DFT results

Q: What does r²SCAN give for greenockite (CdS) (remark: the highest of several in any direction)?
A: The longitudinal-optical (LO) phonon frequency at the Brillouin zone center is 295 cm-1.
Experiment gives CdS (P63mc) a zone-centre LO phonon of 304 cm⁻¹ (wurtzite, A1).

Task: estimate the BLYP result for GdB6 [No. 221] (remark: in its own antiferromagnetic order).
Answer: total magnetic moment per atom 0.0 μB/atom